Simulation summary

compound, system, functional, remark, "center of gravity of the O K-edge absorption from 528 to 548 eV (mean of the 11 sites coordinated to 1 In, 1 Ga and 1 Zn, with 1 eV broadening, energy scale calibrated to the measured ZnO peak) [eV]", "center of gravity of the O K-edge absorption from 528 to 548 eV (mean of the 7 sites coordinated to 1 In, 1 Ga and 2 Zn, with 1 eV broadening, energy scale calibrated to the measured ZnO peak) [eV]"
amorphous InGaZnO4, "random O atom, undefected", r2SCAN with a full core hole, such values missed their lab check; a learned potential made the glass, 538.55, 538.58